First-principles data

## bare W(110), reaction Hf(NMe2)4 → Hf(NMe2)3* + NMe2* (Hf(NMe2)4 = tetrakis(dimethylamido)hafnium) at a full inhibitor layer of ethanethiol (bound by EtSH → C2H5S* + ½ H2; 6.1 per nm²), less one molecule per cell,, 1.48 nm² cell
r2SCAN+rVV10 results
remark: not checked against measurements; an unconfirmed saddle
E_TS relative to the separated reactants: 1.38 eV
E_a from the adsorbed state: 2.07 eV
ΔE_TS, inhibited minus uninhibited surface, each at its best site: 4.96 eV

## graphene-supported In_3 cluster, lowest form found, unreacted with the surface
DFT (PBEsol) results
remark: the same calculation in r2SCAN+rVV10 missed its lab check
energy gain per atom on clustering of isolated adatoms (positive if clustering is favorable): 0.26 eV
energy required to detach a single atom from the cluster onto the bare surface as an isolated adatom: 0.59 eV
E_bind per atom, free-atom reference (positive = stable): 1.22 eV

## hexagonal MoSi2(10-11) surface reaction NH3(ad) + I(ad) → NH2(ad) + HI(ad) (Si termination)
harmonic transition-state theory on r2SCAN+rVV10//rev-vdW-DF2 results
remark: the same calculation in rev-vdW-DF2 missed its lab check on barriers; the surface itself rearranges
200 °C forward rate constant per site at unit coverages, log10(k/s⁻¹): -3.1
300 °C forward rate constant per site at unit coverages, log10(k/s⁻¹): -0.3
400 °C forward rate constant per site at unit coverages, log10(k/s⁻¹): 1.7

## InP (F-43m) with Ge replacing 3.12% of the P atoms (6.1×10²⁰ cm⁻³), periodic array of neutral dopants, at the undoped r2SCAN+rVV10 lattice, no spin-orbit coupling
HSE06 on r2SCAN geometries results
remark: not checked against measurements; the mass is rough, as the band is strongly mixed
doped-to-undoped band velocity ratio at the Fermi surface, corrected for supercell band folding: 1

## reactant complex of the gas-phase reaction Mo(MeCp)(CO)2(NO) + Si(OH)4 → Mo(OSi(OH)3)(CO)2(NO) + MeCpH, singlet; second reactant: a molecular model of a silanol, in a model with no Si-H; surface modeled: silica; MeCpH: 1-methylcyclopentadiene
PW6B95-D3(BJ)//ωB97X-D3(BJ) results
remark: not checked against measurements
enthalpy relative to the separated reactants at 298 K: -26.8 kJ mol⁻¹

## gaseous Co(SiH3), name: (silyl)cobalt
ωB97M-V//ωB97X-D3(BJ) results
remark: not checked against measurements; the double hybrid and the other functionals disagree
EA (vertical): 0.65 eV

## O vacancy occupied by a single H atom in amorphous In-Ga-Zn-O (In:Ga:Zn = 1:3:2), mean over 5 sites with 2 Ga + 1 Zn around the site
HSE06 hybrid DFT results
remark: a learned potential made the glass; not checked against measurements
insertion energy per H into the vacancy from H2 gas, empty charge state 0, filled charge state +1, E_F = CBM (negative means favourable): 0.18 eV
insertion energy per H into the vacancy from H2 gas, empty charge state +2, filled charge state +1, E_F = CBM (negative means favourable): -1.28 eV

## one Ar atom on free-standing graphene with a six-atom hole (one ring) whose 6 rim atoms each carry one H
transition-state theory on HSE06-D3(BJ) on r2SCAN+rVV10 geometries results
remark: not checked against measurements; rough, by a factor of ten or more; no tunnelling
log10 of the permeation rate per pore in s⁻¹ from the gas at 1 bar and 25 °C: -33.3
log10 of the permeation rate per pore in s⁻¹ from the gas at 1 bar and 400 °C: -11.4

## reaction MoCl4(g) + 2 H2O(g) → Mo(s) + O2(g) + 4 HCl(g)
r2SCAN+rVV10//rev-vdW-DF2 results
remark: this method missed its lab check, putting depositions too far uphill
electronic energy of reaction: 5.80 eV
Δ_rG at 200 °C, p_i = 1 bar for every gas: 4.36 eV
Δ_rG at 300 °C, p_i = 1 bar for every gas: 4.13 eV
Δ_rG at 400 °C, p_i = 1 bar for every gas: 3.90 eV

## Mo_n (n = 3) on an α-cristobalite SiO2(101) slab carrying 4.9 surface NH2 groups/nm², lowest form found, unreacted with the surface
DFT (PBEsol) results
remark: the same calculation in r2SCAN+rVV10 missed its lab check; may include a change of the surface itself; rests on an intact structure that is metastable against reacting with the surface; the program warned about an electronic state; the surface is metastable, as it has a lower form
energy gain per atom on clustering of isolated adatoms (positive if clustering is favorable): 2.82 eV
energy required to detach a single atom from the cluster onto the bare surface as an isolated adatom: 3.28 eV
energy per metal atom referenced to the bulk phase of the metal: 3.89 eV
E_bind per atom, free-atom reference (positive = stable): 3.23 eV

## cobalt disilicide (CoSi2) (Fm-3m), point defect Ag_Co, rich limits set by the pure elements or spontaneous vacancies, ignoring other compounds
RPBE on r2SCAN geometries results
remark: not checked against measurements
dissolution energy of Ag from bulk Ag (Co-rich): 2.85 eV
dissolution energy of Ag from bulk Ag (Si-rich): 1.61 eV

## TaC (Fm-3m), randomly placed B atoms on C sites, 12.0 per 100 lattice sites, or 24% of the C sites
DFT (PBEsol) results
d_min(B–B): 3.15 Å
shortest B–C distance: 3.14 Å
shortest B–Ta distance: 2.23 Å
d_min(C–C): 3.13 Å
shortest C–Ta distance: 2.21 Å
d_min(Ta–Ta): 3.11 Å

## V_Si near the interface of Si0.75Ge0.25 grown pseudomorphically on Si(001), 0.7 Å into the Si0.75Ge0.25 from interface 1, at a site bonded to 1 Ge + 3 Si
r2SCAN meta-GGA results
remark: one site in one model; one charge is only metastable; the same calculation in HSE06 missed its lab check
energy of the +2/+1 transition level relative to the valence-band edge of Si0.75Ge0.25: -0.26 eV
energy of the +1/0 transition level relative to the valence-band edge of Si0.75Ge0.25: -0.21 eV

## amorphous In-Ga-Zn oxide (In:Ga:Zn = 1:1:4), In atom (neighbours O at 2.07, 2.12, 2.13, 2.16 and 2.29 Å; nearest metal Zn at 3.11 Å; 5.38 Å from the defect) at an O vacancy holding one H (charge 0; as H on metal; the missing O was bonded to 2 Ga and 2 Zn; nearest metals Zn at 1.4 Å, Ga at 1.9 Å, Ga at 2.3 Å, Zn at 2.6 Å and Zn at 3.0 Å)
LAK on r2SCAN geometries results
remark: not checked against measurements; a learned potential made the glass; the isotropic part lacks core polarization; this form is never the stable one in HSE06
isotropic part of the ¹¹⁵In hyperfine tensor: -43.0 MHz
smallest-magnitude eigenvalue of the In-115 hyperfine matrix: -41.4 MHz
A_mid(¹¹⁵In) (hyperfine principal value of intermediate magnitude): -41.6 MHz
¹¹⁵In hyperfine interaction along the principal axis of strongest coupling: -46.1 MHz

## gas-phase CH3OH activation by RhCl(CO) through oxidative addition to yield RhH(CH3O)Cl(CO)
ωB97M-V//ωB97X-D3(BJ) results
remark: this method missed its lab check on transition metals' reaction enthalpies
Δ_rH(298 K): -7.1 kJ mol⁻¹
reaction Gibbs free energy (T = 100 °C, p = 1 bar): 53.7 kJ mol⁻¹
reaction Gibbs free energy (T = 200 °C, p = 1 bar): 69.6 kJ mol⁻¹
reaction Gibbs free energy (T = 300 °C, p = 1 bar): 85.3 kJ mol⁻¹
reaction Gibbs free energy (T = 400 °C, p = 1 bar): 100.8 kJ mol⁻¹

## InGaZnO4 (amorphous, low density, 4.75 g/cm³), O atom (neighbours Zn at 1.94 Å (which has 4 O), In at 2.05 Å (4 O), In at 2.14 Å (5 O); 2.69 Å from the defect) at an O vacancy holding one H (charge +1; as H on metal; the missing O was bonded to 3 In; nearest metals In at 2.0 Å, In at 2.2 Å, In at 2.3 Å, Ga at 3.2 Å and Zn at 3.6 Å)
LAK on r2SCAN geometries results
remark: such values missed their lab check; a learned potential made the glass
C_Q(¹⁷O): 5.17 MHz
asymmetry η_Q of the quadrupole coupling tensor: 0.46

## silicon (Si), Sb_Si-Cl_i, net spin 1 μB at charge +1 and 0 μB at charge 0, in a metastable form at charge 0
r2SCAN meta-GGA results
remark: one charge is never the lowest (negative U); the pair isn't bound at some charges; from an extrapolated curve; such values missed their lab check
Franck–Condon shift d_FC in charge state 0, from the geometry of charge state +1: 0.18 eV

## reaction Rh(CH2CHCHCH2)Cp(g) + 19/2 O2(g) → Rh(s) + 9 CO2(g) + 9/2 H2(g) + H2O(g)
ωB97M(2) with measured sublimation enthalpies results
remark: the same calculation in ωB97M-V missed its lab check
enthalpy of reaction at 298 K: -40.87 eV

## biaxially strained H-covered Si(001)-(2×1), ε = −1.5%, neutral As atom on Si's site, 2.29 nm² cell
RPBE//r2SCAN+rVV10 results
remark: r2SCAN+rVV10 missed its lab check
energy of the atom in the sixth layer relative to the ninth layer: 0.01 eV
segregation energy from the ninth atomic layer to the top atomic layer, with that site's H gone to the gas as ½ H2 (negative if favourable): -0.97 eV

## Cu(111) (clean surface), surface Cu atom (bonded to 9 Cu, and to O of the adsorbate; 0.1 Å above the adsorbate-free surface's top heavy atom) beside intact adsorbed EtCOOH, coverage 1.14 per nm²
r2SCAN ΔSCF on r2SCAN+rVV10 geometries results
remark: its lab check passed, but had no case like this
Fermi-referenced Cu 2p3/2 XPS binding energy calibrated to a single measured peak: 932.46 eV
Cu 2p3/2 core-level shift with respect to the substrate line: -0.34 eV
initial-state part of BE(Cu 2p3/2) − BE(substrate Cu 2p3/2): -0.28 eV
Cu 2p3/2 core-level shift from the substrate line (final-state part only): -0.06 eV

## amorphous indium gallium zinc oxide with an atomic ratio of In:Ga:Zn = 4:2:3, Ga atom (with a share of the trapped electrons; neighbours O at 1.85, 1.96 and 1.98 Å; nearest metal Zn at 2.46 Å; 2.91 Å from the defect) at an O vacancy holding one H (charge -1; as H on metal; the missing O was bonded to 2 In and 1 Ga; nearest metals In at 1.9 Å, In at 2.1 Å, Ga at 2.9 Å, In at 3.1 Å and Ga at 3.2 Å)
r2SCAN meta-GGA results
remark: not checked against measurements; a learned potential made the glass; it may ionize in a larger cell; metals trap two of the electrons, and in HSE06 such forms are almost never as stable as charge +1; includes a lasting rearrangement of the glass; without the cell's charged background, about 0.2 eV higher per unit of positive charge; with the core hole its sign may differ
initial-state contribution to the Ga 1s binding energy shift from the average over Ga atoms in the defect-free film: 0.13 eV
initial-state chemical shift of the Ga 1s XPS binding energy from the same atom's defect-free value: 0.13 eV

## O-deficient, Sr-doped monoclinic HfO2 (P21/c), 3.12% of cation sites holding Sr and 1.56% of O sites empty for charge neutrality, clamped to the polar phase's (111) plane at 0% biaxial strain, in its own lowest orientation, one quasi-random Hf31SrO63 cell
DFT (PBEsol) results
remark: not checked against measurements; the monoclinic phase is strongly distorted
computed energy band gap (counting any defect levels): 3.8 eV

## α-arsenic tritelluride (C2/m), point defect Ga_As, on the 4i site with 6 Te neighbours at a mean 2.88 Å
r2SCAN+rVV10 with HSE06 band edges results
remark: a further charge may be stable; this method missed its lab check
only stable charge state: 0.00 e

## palladium zinc phosphide (Pd5ZnP) (P4/mmm), averaged over orientations, single crystal with fully diffuse surfaces
r2SCAN+SOC + a Boltzmann size-effect model results
remark: not checked against measurements; its bulk resistivity comes from a calculation that missed its lab check
295 K resistivity of a square nanowire, 5 nm × 5 nm cross-section: 45.0 μΩ·cm
295 K resistivity of a square nanowire, 10 nm × 10 nm cross-section: 28.6 μΩ·cm
295 K resistivity of a square nanowire, 20 nm × 20 nm cross-section: 20.2 μΩ·cm
295 K resistivity of a square nanowire, 50 nm × 50 nm cross-section: 15.3 μΩ·cm

## tantalum disilicide (TaSi2) (P6222), point defect Ta_Si
RPBE + dilute-defect thermodynamics results
remark: not checked against measurements
E_f,eff (low T, stoichiometric composition): 3.03 eV

## bare, unpassivated (10-10) AlN, Cl atom (in AlCl2; bonded to Al, and to Al of the surface) of reacted AlCl3 (split into AlCl2 (on Al and N) and Cl (on Al)), coverage 1.08 per nm²
r2SCAN+rVV10 results
remark: other products may be lower
r(Cl-Al): 2.24 Å
adsorbate–surface Cl–Al bond length: 2.48 Å
height relative to the topmost heavy atom of the surface before adsorption: 2.3 Å

## hexagonal boron nitride, point defect Al_i
r2SCAN+rVV10 results
remark: this charge state isn't settled
net atomic charge of Al from Bader analysis, defect charge state -2: 2.28 e

## gaseous S(O)H2, name: dihydridooxosulfur
CCSD(T)//ωB97X-D3(BJ) results
remark: not checked against measurements
adiabatic ionization potential: 10.07 eV
adiabatic electron affinity (anion is a weakly bound complex of fragments): 0.82 eV
vertical photodetachment energy of the anion (loosely associated fragments): 3.06 eV

## PtAl (P213), free-standing 0.34 nm thick (110) film, 6 atomic layers, both faces Al-terminated and cut 0.65 Å above the next Al/Pt layer, 300 K, current along [1-10]
PBEsol + non-self-consistent spin-orbit coupling on rescaled r2SCAN geometries results
remark: not checked against measurements
Sharvin conductance per unit width with E_F shifted by -0.2 eV: 2.01 G₀/nm
Sharvin conductance per unit width with E_F shifted by -0.1 eV: 2.05 G₀/nm
Sharvin conductance per unit width with E_F shifted by +0.1 eV: 2.54 G₀/nm
Sharvin conductance per unit width with E_F shifted by +0.2 eV: 2.49 G₀/nm

## amorphous indium gallium zinc oxide with an atomic ratio of In:Ga:Zn = 2:2:1, Ga atom (bonded to 4 O at 1.82 to 1.89 Å), defect-free, quenched sample 3
r2SCAN with semicore states results
remark: such values missed their lab check; a learned potential made the glass
nuclear quadrupole coupling constant C_Q of ⁷¹Ga: 13.2 MHz

## gaseous InF3(SMe2)⁻, doublet, anion of: (dimethyl sulfide)trifluoroindium
ωB97X-D3(BJ) results
central atom–ligand distance d(In–F): 2.066 Å
r(In-S): 2.848 Å
minimum F-In-F angle: 109 degrees
maximum bond angle θ(F-In-F): 125 degrees
narrowest F–In–S angle: 75 degrees
widest F–In–S angle: 79 degrees

## Ag (Fm-3m), slip by 1/6[11-2] on (111), under 3% tensile strain along the plane's normal, counting the work against that constant stress
RPBE on r2SCAN geometries results
remark: not checked against measurements
unstable stacking fault energy γ_usf with relaxation only normal to the slip plane: 53.9 mJ/m²
generalized stacking fault energy (GSFE) at the end of the slip path, relaxed only normal to the fault plane: 9.7 mJ/m²